Calculated properties

Crystal  System  Functional  Remark  Result
a-InGaZnO (In:Ga:Zn = 2:2:1)  O atom (bonded to 1 In and 2 Ga at 1.79 to 2.20 Å), quenched, defect-free, sample ID 1  r2SCAN with semicore states  such values missed their lab check; a learned potential made the glass  ¹⁷O QCC (C_Q) 4.98 MHz
amorphous In-Ga-Zn oxide (In:Ga:Zn = 4:1:1)  O atom (bonded to 2 In and 2 Ga; 3.96 Å from the defect) at an O vacancy holding one H (charge +1; as H on metal; the missing O was bonded to 3 In and 1 Ga; nearest metals In at 2.1 Å, Ga at 2.2 Å, In at 2.3 Å, In at 2.7 Å and Zn at 3.0 Å)  HSE06 on r2SCAN geometries  such values missed their lab check; a learned potential made the glass  ¹⁷O QCC (C_Q) 4.20 MHz
amorphous InGaZnO4  O atom (bonded to 2 In, 1 Ga and 1 Zn; 3.27 Å from the defect) at an O vacancy holding one H (charge +1; as H on metal; the missing O was bonded to 1 Ga and 3 Zn; nearest metals Zn at 1.8 Å, Zn at 1.9 Å, Zn at 2.6 Å, Ga at 3.0 Å and In at 3.4 Å)  LAK on r2SCAN geometries  such values missed their lab check; a learned potential made the glass  ¹⁷O QCC (C_Q) 2.67 MHz
a-InGaZnO (In:Ga:Zn = 1:3:2)  O atom (bonded to 1 In, 2 Ga and 1 Zn; 3.58 Å from the defect) at an O vacancy holding one H (charge +1; as H on metal; the missing O was bonded to 3 Ga and 1 Zn; nearest metals Ga at 1.8 Å, Ga at 2.2 Å, Ga at 2.3 Å, Zn at 2.3 Å and Ga at 2.9 Å)  HSE06 on r2SCAN geometries  such values missed their lab check; a learned potential made the glass  ¹⁷O QCC (C_Q) 3.00 MHz
a-InGaZnO (In:Ga:Zn = 2:1:2)  O atom (bonded to 3 In and 1 Zn; 2.59 Å from the defect) at interstitial H (charge -1; as a hydroxyl; nearest metals Ga at 2.3 Å, In at 2.4 Å, Zn at 2.7 Å, In at 2.7 Å and Zn at 2.8 Å)  LAK on r2SCAN geometries  such values missed their lab check; a learned potential made the glass; it may ionize in a larger cell; metals trap two of the electrons, and in HSE06 such forms are almost never as stable as charge +1  ¹⁷O QCC (C_Q) 2.19 MHz
amorphous Ga-Zn oxide (Ga:Zn = 2:1)  O atom (bonded to 2 Ga and 2 Zn at 1.86 to 2.49 Å), defect-free, quenched sample 2  r2SCAN with semicore states  such values missed their lab check; a learned potential made the glass  ¹⁷O QCC (C_Q) 5.49 MHz
a-InGaZnO (In:Ga:Zn = 4:2:3)  O atom (bonded to 2 In and 1 Ga at 1.93 to 2.16 Å), quenched, defect-free, sample ID 6  r2SCAN with semicore states  such values missed their lab check; a learned potential made the glass  ¹⁷O QCC (C_Q) 4.27 MHz
amorphous In-Ga-Zn oxide (In:Ga:Zn = 1:1:4)  O atom (neighbours Zn at 1.91 Å (which has 4 O), Zn at 1.93 Å (4 O), Zn at 2.02 Å (3 O), Zn at 2.14 Å (3 O); 2.83 Å from the defect) at an O vacancy (charge 0; the missing O was bonded to 4 Zn; nearest metals Zn at 1.7 Å, Zn at 1.9 Å, Zn at 1.9 Å, Zn at 3.0 Å and In at 3.4 Å)  HSE06 on r2SCAN geometries  such values missed their lab check; a learned potential made the glass; the sign means little, as η is near 1  ¹⁷O QCC (C_Q) 2.51 MHz; η (EFG) 0.85
a-InGaO (In:Ga = 1:1)  O atom (of a hydroxyl; neighbours In at 2.13 Å (which has 6 O), In at 2.16 Å (5 O), Ga at 2.28 Å (6 O); H at 0.985 Å; 0.99 Å from the defect) at interstitial H (charge +1; as a hydroxyl; nearest metals In at 2.6 Å, Ga at 2.8 Å, In at 2.8 Å, Ga at 3.0 Å and Ga at 3.0 Å)  HSE06 on r2SCAN geometries  such values missed their lab check; a learned potential made the glass  ¹⁷O QCC (C_Q) -5.59 MHz; η (EFG) 0.11
a-InGaZnO (In:Ga:Zn = 2:1:1)  O atom (neighbours Zn at 2.01 Å (which has 4 O), In at 2.17 Å (5 O), In at 2.19 Å (5 O), In at 2.42 Å (5 O); 2.49 Å from the defect) at an O vacancy holding two H (charge 0; as two H on metals; the missing O was bonded to 2 In and 2 Zn; nearest metals Zn at 2.0 Å, In at 2.1 Å, In at 2.2 Å, Zn at 2.5 Å and Zn at 3.4 Å)  HSE06 on r2SCAN geometries  such values missed their lab check; a learned potential made the glass  ¹⁷O QCC (C_Q) 2.51 MHz; η (EFG) 0.87
a-InGaZnO (In:Ga:Zn = 3:1:2)  O atom (bonded to 3 In and 1 Zn; 2.73 Å from the defect) at interstitial H (charge -1; as H on metal; nearest metals Zn at 1.6 Å, In at 2.1 Å, Zn at 2.6 Å, Zn at 2.7 Å and Zn at 3.1 Å)  LAK on r2SCAN geometries  such values missed their lab check; a learned potential made the glass; usually not the lowest form at this charge; the sign means little, as η is near 1  ¹⁷O QCC (C_Q) -1.43 MHz